Formula	Symmetry	Method	Result
ZrTaV2Ge2	P4mm	DFT (r2SCAN)	Ge 4s orbital occupancy per atom 1.3; occupied Ge 4s band centre relative to EF -9.67 eV; Ge 4p orbital occupancy per atom 3.1; occupied Ge 4p band centre relative to EF -3.59 eV
SnZnLaH	P4/nmm	DFT (r2SCAN)	Sn 5s orbital occupancy per atom 1.5; occupied Sn 5s band centre relative to EF -7.91 eV; Sn 5p orbital occupancy per atom 3.4; occupied Sn 5p band centre relative to EF -2.77 eV; H 1s orbital occupancy per atom 1.1; occupied H 1s band centre relative to EF -4.56 eV
CaLa2Bi2	P4/mbm	r2SCAN+rVV10	Bi 6p orbital occupancy per atom 3.9; occupied Bi 6p band centre relative to EF -2.40 eV
URhIn	P-62m	DFT (r2SCAN)	In 5s orbital occupancy per atom 1.0; occupied In 5s band centre relative to EF -5.91 eV; In 5p orbital occupancy per atom 1.9; occupied In 5p band centre relative to EF -2.56 eV
Cr2DySi2	I4/mmm	DFT (r2SCAN)	Dy 5d orbital occupancy per atom 2.3; occupied Dy 5d band centre relative to EF -2.47 eV; Cr 3d orbital occupancy per atom 5.0; occupied Cr 3d band centre relative to EF -1.99 eV; Si 3p orbital occupancy per atom 3.1; occupied Si 3p band centre relative to EF -3.04 eV
MnRbCs2Cl6	I4/mmm	r2SCAN+U+rVV10	Cl 3p orbital occupancy per atom 5.6; centre of gravity of the occupied Cl 3p states with respect to the top of the valence band -1.97 eV
Ag4ScF7	C2/m	DFT (r2SCAN)	Ag 4d orbital occupancy per atom 9.9; centre of gravity of the occupied Ag 4d states with respect to the top of the valence band -1.34 eV; Sc 3d orbital occupancy per atom 1.0; centre of gravity of the occupied Sc 3d states with respect to the top of the valence band -5.05 eV; F 2p orbital occupancy per atom 5.7; centre of gravity of the occupied F 2p states with respect to the top of the valence band -4.09 eV
K6CuSi2O8	P-1	r2SCAN+U	K 3p orbital occupancy per atom 6.0; centre of gravity of the occupied K 3p states with respect to the top of the valence band -12.66 eV; Cu 3d orbital occupancy per atom 9.3; centre of gravity of the occupied Cu 3d states with respect to the top of the valence band -3.71 eV; Si 3p orbital occupancy per atom 0.9; centre of gravity of the occupied Si 3p states with respect to the top of the valence band -3.68 eV
Co(NH3)3(CN)3	R-3	r2SCAN+rVV10	H 1s orbital occupancy per atom 0.4; centre of gravity of the occupied H 1s states with respect to the top of the valence band -6.51 eV
PaPbTl2Br8	P2/m	r2SCAN+rVV10	Tl 6s orbital occupancy per atom 2.0; centre of gravity of the occupied Tl 6s states with respect to the top of the valence band -4.70 eV; Tl 6p orbital occupancy per atom 0.8; Pb 6s orbital occupancy per atom 2.0; centre of gravity of the occupied Pb 6s states with respect to the top of the valence band -8.01 eV; Pb 6p orbital occupancy per atom 1.3
La2Hf2O5Te2	I4/mmm	r2SCAN+rVV10	O 2p orbital occupancy per atom 4.9; centre of gravity of the occupied O 2p states with respect to the top of the valence band -4.83 eV; Te 5s orbital occupancy per atom 1.7; centre of gravity of the occupied Te 5s states with respect to the top of the valence band -10.18 eV; Te 5p orbital occupancy per atom 4.4; centre of gravity of the occupied Te 5p states with respect to the top of the valence band -1.72 eV
PtRhP	Pcca	DFT (r2SCAN)	Rh 4d orbital occupancy per atom 8.2; occupied Rh 4d band centre relative to EF -3.72 eV; Pt 5d orbital occupancy per atom 8.8; occupied Pt 5d band centre relative to EF -4.46 eV; P 3p orbital occupancy per atom 3.4; occupied P 3p band centre relative to EF -6.62 eV
Ca11Mn2N10	Cm	DFT (r2SCAN)	Mn 3d orbital occupancy per atom 5.3; centre of gravity of the occupied Mn 3d states with respect to the top of the valence band -3.29 eV; N 2p orbital occupancy per atom 4.6; centre of gravity of the occupied N 2p states with respect to the top of the valence band -2.41 eV
Rh3RuLa8	C222	DFT (r2SCAN)	Rh 4d orbital occupancy per atom 8.3; occupied Rh 4d band centre relative to EF -2.81 eV
ZnCuCsTe2	Cmme	r2SCAN+rVV10	Cs 5p orbital occupancy per atom 6.0; centre of gravity of the occupied Cs 5p states with respect to the top of the valence band -8.83 eV; Cu 3d orbital occupancy per atom 9.9; centre of gravity of the occupied Cu 3d states with respect to the top of the valence band -1.43 eV; Zn 3d orbital occupancy per atom 10; centre of gravity of the occupied Zn 3d states with respect to the top of the valence band -6.80 eV
GaSrAtO6	P-31c	DFT (r2SCAN)	O 2p orbital occupancy per atom 5.0; centre of gravity of the occupied O 2p states with respect to the top of the valence band -1.65 eV
RuCuKF6	C2	DFT (r2SCAN)	F 2p orbital occupancy per atom 5.6; centre of gravity of the occupied F 2p states with respect to the top of the valence band -5.40 eV
C2H6CdCl2N10	P2_1/c	r2SCAN+rVV10	H 1s orbital occupancy per atom 0.5; centre of gravity of the occupied H 1s states with respect to the top of the valence band -8.02 eV; Cl 3p orbital occupancy per atom 5.7; centre of gravity of the occupied Cl 3p states with respect to the top of the valence band -1.33 eV
KCs4At5	I4/mmm	r2SCAN+rVV10	Cs 5p orbital occupancy per atom 6.0; centre of gravity of the occupied Cs 5p states with respect to the top of the valence band -7.23 eV; K 3p orbital occupancy per atom 6.0; centre of gravity of the occupied K 3p states with respect to the top of the valence band -12.87 eV; At 6p orbital occupancy per atom 5.7; centre of gravity of the occupied At 6p states with respect to the top of the valence band -0.44 eV
Ga3Ag3SiSe8	P-4	r2SCAN+rVV10	Ag 4d orbital occupancy per atom 9.8; centre of gravity of the occupied Ag 4d states with respect to the top of the valence band -3.07 eV; Ga 4s orbital occupancy per atom 1.0; centre of gravity of the occupied Ga 4s states with respect to the top of the valence band -7.44 eV; Ga 4p orbital occupancy per atom 1.7; Si 3p orbital occupancy per atom 2.3
C34H24N6O10Zn2	P-1	r2SCAN+rVV10	N 2p orbital occupancy per atom 3.6; centre of gravity of the occupied N 2p states with respect to the top of the valence band -3.95 eV; H 1s orbital occupancy per atom 0.6; centre of gravity of the occupied H 1s states with respect to the top of the valence band -6.09 eV; Zn 3d orbital occupancy per atom 10; centre of gravity of the occupied Zn 3d states with respect to the top of the valence band -4.09 eV
Ga2CoMn	P4/mmm	DFT (r2SCAN)	Ga 4p orbital occupancy per atom 2.5; occupied Ga 4p band centre relative to EF -4.26 eV
InGa3	Cmcm	DFT (r2SCAN)	Ga 4p orbital occupancy per atom 1.9; occupied Ga 4p band centre relative to EF -3.99 eV
Ru4Mg17Y2	I-42m	DFT (r2SCAN)	Y 4d orbital occupancy per atom 2.6; occupied Y 4d band centre relative to EF -1.99 eV; Ru 4d orbital occupancy per atom 8.2; occupied Ru 4d band centre relative to EF -1.79 eV